Calculations on an O atom (neighbours Ga at 1.86 Å (which has 4 O), In at 2.12 Å (5 O), In at 2.14 Å (5 O); 2.19 Å from the defect) at an O vacancy (charge +2; the missing O was bonded to 1 In and 2 Ga; nearest metals Ga at 1.8 Å, Ga at 2.3 Å, In at 2.5 Å, In at 3.1 Å and In at 3.4 Å) in amorphous In-Ga oxide (In:Ga = 1:1) with r²SCAN (remark: such values missed their lab check; a learned potential made the glass) yield a C_Q(¹⁷O) of 5.25 MHz and an electric field gradient asymmetry parameter of 0.58.

With HSE06 on r²SCAN geometries, we obtain for an O atom (bonded to 2 In and 1 Ga; 2.38 Å from the defect) at interstitial H (charge -1; as a hydroxyl; nearest metals In at 2.6 Å, In at 2.7 Å, In at 2.7 Å, In at 2.7 Å and In at 2.7 Å) in amorphous mixed oxide of indium, gallium and zinc in the atomic proportions 4:1:1 (remark: such values missed their lab check; a learned potential made the glass; the structure isn't a minimum in HSE06; it may ionize in a larger cell; metals trap two of the electrons, and in HSE06 such forms are almost never as stable as charge +1) a C_Q(¹⁷O) of 4.98 MHz.

With r²SCAN, we obtain for an O atom (bonded to 2 Ga and 1 Zn; 3.55 Å from the defect) at interstitial H (charge -1; as a hydroxyl; nearest metals Zn at 2.3 Å, Ga at 2.4 Å, Ga at 2.5 Å, Ga at 2.7 Å and Ga at 2.8 Å) in a-GaZnO (Ga:Zn = 2:1) (remark: such values missed their lab check; a learned potential made the glass; metals trap two of the electrons; includes a lasting rearrangement of the glass) a C_Q(¹⁷O) of 3.77 MHz and an electric field gradient asymmetry parameter of 0.29.

Calculations on an O atom (bonded to 3 In and 1 Ga; 2.96 Å from the defect) at interstitial H (charge -1; as a hydroxyl; nearest metals Ga at 2.5 Å, Ga at 2.5 Å, Ga at 2.5 Å, Ga at 2.6 Å and In at 2.8 Å) in a-InGaO (In:Ga = 1:2) with HSE06 on r²SCAN geometries (remark: such values missed their lab check; a learned potential made the glass; metals trap two of the electrons, and in HSE06 such forms are almost never as stable as charge +1; includes a lasting rearrangement of the glass) yield a C_Q(¹⁷O) of -4.02 MHz.

Calculations on an O atom (bonded to 2 In and 1 Zn; 2.77 Å from the defect) at interstitial H (charge -1; as a hydroxyl; nearest metals Zn at 2.4 Å, Zn at 2.5 Å, In at 2.7 Å, In at 2.8 Å and In at 3.0 Å) in a-InZnO (In:Zn = 2:1) with r²SCAN (remark: such values missed their lab check; a learned potential made the glass; metals trap two of the electrons, and in HSE06 such forms are almost never as stable as charge +1; includes a lasting rearrangement of the glass; the sign means little, as η is near 1) yield a C_Q(¹⁷O) of -2.81 MHz and an electric field gradient asymmetry parameter of 0.99.

With LAK on r²SCAN geometries, we obtain for an O atom (bonded to 1 In and 2 Ga; 3.02 Å from the defect) at an O vacancy holding one H (charge +1; as H on metal; the missing O was bonded to 1 In and 2 Ga; nearest metals Ga at 1.6 Å, In at 2.3 Å, Ga at 2.7 Å, Ga at 2.9 Å and Ga at 3.2 Å) in amorphous In-Ga oxide (In:Ga = 1:5) (remark: such values missed their lab check; a learned potential made the glass; includes a lasting rearrangement of the glass) a C_Q(¹⁷O) of 4.67 MHz.

With LAK on r²SCAN geometries, we obtain for an O atom (bonded to 2 In and 1 Ga; 3.61 Å from the defect) at interstitial H (charge -1; as H on metal; nearest metals In at 1.9 Å, In at 2.0 Å, In at 2.3 Å, Ga at 3.2 Å and In at 3.3 Å) in a-InGaO (In:Ga = 2:1) (remark: such values missed their lab check; a learned potential made the glass; usually not the lowest form at this charge) a C_Q(¹⁷O) of 4.88 MHz.

Calculations on an O atom (neighbours Ga at 1.88 Å (which has 4 O), Ga at 1.96 Å (5 O), Ga at 2.02 Å (5 O); 2.61 Å from the defect) at an O vacancy (charge +2; the missing O was bonded to 1 In and 2 Ga; nearest metals In at 1.8 Å, Ga at 2.2 Å, Ga at 2.5 Å, In at 3.2 Å and Ga at 3.5 Å) in amorphous mixed oxide of indium, gallium and zinc in the atomic proportions 1:4:1 with HSE06 on r²SCAN geometries (remark: such values missed their lab check; a learned potential made the glass; includes a lasting rearrangement of the glass) yield a C_Q(¹⁷O) of 7.67 MHz and an electric field gradient asymmetry parameter of 0.31.

Calculations on an O atom (bonded to 1 In and 3 Zn; 3.18 Å from the defect) at an O vacancy (charge +2; the missing O was bonded to 1 In and 3 Zn; nearest metals Zn at 2.5 Å, In at 2.8 Å, Zn at 2.9 Å, Zn at 3.0 Å and Zn at 3.1 Å) in amorphous In-Zn oxide (In:Zn = 1:2) with r²SCAN (remark: such values missed their lab check; a learned potential made the glass) yield a C_Q(¹⁷O) of 2.97 MHz and an electric field gradient asymmetry parameter of 0.70.

Calculations on an O atom (bonded to 3 In and 1 Ga; 3.03 Å from the defect) at interstitial H (charge +1; as a hydroxyl; nearest metals Ga at 2.5 Å, In at 2.6 Å, In at 2.8 Å, In at 2.8 Å and In at 3.1 Å) in amorphous mixed oxide of indium, gallium and zinc in the atomic proportions 2:3:1 with LAK on r²SCAN geometries (remark: such values missed their lab check; a learned potential made the glass) yield a C_Q(¹⁷O) of -2.50 MHz.

With r²SCAN with semicore states, we obtain for an O atom (bonded to 2 Ga and 2 Zn at 1.84 to 2.06 Å) in amorphous Ga-Zn oxide (Ga:Zn = 1:1) (defect-free, quenched sample 8) (remark: such values missed their lab check; a learned potential made the glass) a C_Q(¹⁷O) of -3.09 MHz.

With r²SCAN, we obtain for an O atom (bonded to 3 In and 1 Zn; 3.14 Å from the defect) at an O vacancy holding one H (charge -1; as H on metal; the missing O was bonded to 4 In; nearest metals In at 2.0 Å, In at 2.0 Å, In at 2.5 Å, In at 2.5 Å and Zn at 3.4 Å) in amorphous mixed oxide of indium, gallium and zinc in the atomic proportions 10:1:1 (remark: such values missed their lab check; a learned potential made the glass; it may ionize in a larger cell; metals trap two of the electrons, and in HSE06 such forms are almost never as stable as charge +1) a C_Q(¹⁷O) of 2.11 MHz and an electric field gradient asymmetry parameter of 0.29.